Simulation summary

rock-salt RbCl (space group Fm-3m), on the r2SCAN+rVV10 structure by PBE0 -> theoretical lowest direct bandgap 7.09 eV [experiment: band gap = 8.3 eV]
Re4Si7 (space group Cm) by rev-vdW-DF2 -> mean atomic volume 13.8 Å³/atom